First-principles data

## Zr$_{4}$InC$_{3}$(0001) surface (P6$_{3}$/mmc, No. 194)
r2SCAN results
γ$_{surf}$: 1.75 J/m2